Simulation summary

| Compound | System | Functional | Remark | Result |
|---|---|---|---|---|
| bare Ti(0001) surface | C atom (in C3H7Si; bonded to 3 H and Si) of reacted SiMe3Cl (split into C3H7Si (on Ti), 2 × H (on Ti) and Cl (on Ti)), adsorbate coverage of 0.84 per nm² | PBEsol ΔSCF on r²SCAN+rVV10 geometries | not checked against measurements; other products may be lower | vacuum-referenced C 1s binding-energy shift (work function of the adsorbate-free surface added) vs. C bonded to 3 H and Si in gas-phase trimethylsilyl chloride -1.26 eV |
| hydroxylated monoclinic HfO2(-111), with 2.3 terminal OH, 2.3 bridging OH and 2.3 H2O per nm² | C atom (bonded to O and 2 C) of intact adsorbed hexafluoroacetylacetone (enol), coverage 0.76 per nm² | HSE06 ΔSCF on r²SCAN+rVV10 geometries | not checked against measurements; at best metastable, as a reacted form is lower; a bond of the surface opens | chemical shift in C 1s binding energy against C bonded to O and 2 C in gaseous 1,1,1,5,5,5-hexafluoro-2,4-pentanedione (bonds of 1.23, 1.43 and 1.54 Å to heavy atoms) -2.57 eV |
| unpassivated germanium (100) in the p(2×2) tilted-dimer structure | C atom (bonded to 3 H and C; one of 3 alike) of intact adsorbed dicobalt hexacarbonyl tert-butylacetylene, adsorbate coverage of 0.78 per nm² | r²SCAN ΔSCF on r²SCAN+rVV10 geometries | not checked against measurements; partly dissociated, with a bond stretched by over 18% | core-level C 1s binding-energy shift (relative to C bonded to 3 H and C in gaseous CCTBA) -1.64 eV; initial-state part of the C 1s shift (relative to C bonded to 3 H and C in gaseous CCTBA) -0.09 eV; final-state (screening) part of the C 1s shift (relative to C bonded to 3 H and C in gaseous CCTBA) -1.55 eV |
| amorphous Si3N4 with 4.3 NH2 and 4.3 NH per nm² | C atom (in a molecule with no bond to the surface; bonded to 3 H and Si; one of 6 alike) of intact adsorbed SiMe3(NHSiMe3), coverage 0.86 per nm² | PBEsol ΔSCF on r²SCAN+rVV10 geometries | not checked against measurements; one small patch, and a learned potential made the glass; the surface is metastable, as it has a lower form | core-level C 1s binding-energy shift (relative to C bonded to 3 H and Si in gaseous SiMe3(NHSiMe3)) -1.36 eV |